DFT results

4H-SiC (P63mc), O on C's site next to P on Si's site, 4H polytype, charge +2, spin 1/2, on the hexagonal site of C and the quasi-cubic site of Si, about Cs symmetry, nucleus: Si with 4 C at 1.87 to 1.92 Å, 3.09 Å from the atom with the most spin, mean of 2 alike
functional: HSE06
remark: the isotropic part lacks core polarization
²⁹Si A-tensor principal component of least magnitude: -10.4 MHz
median-magnitude eigenvalue of A(²⁹Si): -11.0 MHz
largest-magnitude principal component of A(²⁹Si): -13.9 MHz

low-density amorphous structure of InGaZnO4 at 4.75 grams per cubic centimetre, In atom (neighbours O at 2.03, 2.10, 2.11 and 2.17 Å; nearest metal Zn at 2.95 Å; 2.18 Å from the defect) at an O vacancy (charge +1; the missing O was bonded to 3 In; nearest metals In at 2.2 Å, In at 2.3 Å, In at 3.0 Å, Zn at 3.2 Å and In at 3.7 Å)
functional: LAK on r2SCAN geometries
remark: not checked against measurements; a learned potential made the glass; the isotropic part lacks core polarization; this form is never the stable one in HSE06
¹¹⁵In isotropic hyperfine coupling constant: 1472 MHz
principal value of A(¹¹⁵In) with the smallest magnitude: 1435 MHz
A_mid(¹¹⁵In) (hyperfine principal value of intermediate magnitude): 1436 MHz
largest-magnitude eigenvalue of the In-115 hyperfine matrix: 1544 MHz

cubic gallium phosphide, Ga vacancy defect (VGa), charge -1, spin 1, about C3v symmetry, nucleus: Ga with 4 P at 2.36 to 2.37 Å, 4.58 Å from the atom with the most spin, mean of 6 alike
functional: r2SCAN on HSE06 geometries
Voronoi spin population of the atom: -0.001 electrons

Mg on In's site in free-standing monolayer InSe
functional: rev-vdW-DF2
remark: not checked against measurements
formation energy when neutral (from hcp Mg and solid In): -0.15 eV

H loss from adsorbed MoO(NH3)Cl4 to give MoO(NH2)Cl4* and H* on β-Mo2N(001) with Mo/N termination
functional: harmonic transition-state theory on r2SCAN+rVV10//rev-vdW-DF2
remark: the same calculation in rev-vdW-DF2 missed its lab check on barriers; may include the slab's own magnetism; a much lower path may exist
log10 of the reverse rate constant in s⁻¹ at 300 °C, per site at unit coverages: -7.4

single Rh adatom on TiN(111) with 1 ML of O occupying the sites of the next N layer
functional: transition-state theory on r2SCAN+rVV10
remark: this method missed its lab check on barriers; an idealized termination
k_hop per path along the easiest direction (T = 25 °C): 4.6e+08 s⁻¹
k_hop per path along the easiest direction (T = 100 °C): 2.6e+09 s⁻¹
k_hop per path along the easiest direction (T = 250 °C): 1.9e+10 s⁻¹
k_hop per path along the easiest direction (T = 400 °C): 5.7e+10 s⁻¹

diamond-cubic germanium (Fd-3m, #227), interstitial F atom (F_i), at the measured lattice, charge +1, C2 symmetry, atom: the defect's F, with 2 Ge as neighbours
functional: r²SCAN
single-atom spring constant k_max along the stiffest direction with all other atoms clamped: 17.0 eV/Å²
on-site IFC (intermediate axis, other atoms fixed): 2.49 eV/Å²
on-site force constant along the softest direction (all other atoms fixed): 0.46 eV/Å²

β-Si3N4 (P63/m), interstitial N, charge -1, on the N site with 3 Si at 1.73 to 1.74 Å, atom: Si with 5 N at 1.74 to 1.84 Å, 1.8 Å from the defect
functional: r2SCAN ΔSCF
remark: such values missed their lab check; the frozen core may make Si's shifts 10 to 20% too large
Si 2p binding energy shift with respect to the pristine bulk: -0.83 eV
initial-state Si 2p binding-energy shift with respect to the pristine crystal: -0.75 eV
ΔEB(Si 2p) due to final-state effects (vs. the pristine host): -0.08 eV

the gas-phase reaction SiF3(OiPr) → SiF2(OiPr) + F
functional: r2SCAN-D4//PBE0-D3(BJ)
DH_298 (bond dissociation enthalpy): 665.9 kJ/mol

amorphous TiO2 with 4.1 OH/nm², reaction O-H* + Ru(tmm)(CO)3 → O-Ru(CO)3(tmm·H)* (Ru(tmm)(CO)3 = tricarbonyl(trimethylenemethane)ruthenium) at a full inhibitor layer of butylphosphonic acid (bound by BuPO3H2 + OH* → PC4H10O3* + H2O; 3.4 per nm²), less one molecule per cell,, 1.46 nm² cell
functional: HSE06-D3(BJ)//r2SCAN+rVV10
remark: not checked against measurements; one patch of a glass that a learned potential made; the reference layer relaxed to a lower form
reaction energy from the separated reactants to the adsorbed products: 1.33 eV

Re2C (P63/mmc), (0001) top surface, current along [11-20], single crystal with fully diffuse surfaces
functional: r2SCAN + a Boltzmann size-effect model
remark: not checked against measurements; its bulk resistivity comes from a calculation that missed its lab check
electrical resistivity as a 5 nm thin film at 295 K: 26.5 micro-ohm cm
electrical resistivity as a 10 nm thin film at 295 K: 18.8 micro-ohm cm
electrical resistivity as a 20 nm thin film at 295 K: 14.8 micro-ohm cm

the bcc Mo(110) / 7 atomic planes of bcc Ta(110) / bcc Mo(110) junction, listed from the bottom up, strained by up to 3.1%, close-packed rows parallel
functional: RPBE
remark: the same calculation in r2SCAN missed its lab check; an idealized interface
thermodynamic work of adhesion, Ta/upper Mo interface: 5.24 J/m²